Calculated properties

With DFT (PBE), we obtain for Nb5Ni4As4 (I4/m) an average volume per atom of 14.8 Å³ per atom.
With DFT (PBEsol), we obtain for trigonal ordered CrS₀.₅Se₀.₅ (P3m1, No. 156) (remark: without LO-TO splitting) a highest phonon wavenumber at q = 0 (without LO–TO splitting) of 309 cm⁻¹.
With DFT (PBEsol), we obtain for monoclinic AgCo (P2/m, No. 10) a magnetization M of 0.84 Bohr magnetons per atom.
Calculations on trigonal AsO₆PbSb (P-31c, No. 163) ((0001) in-plane biaxial strain of -2.4%) with DFT (PBEsol) yield a m_e* of 0.35 m₀.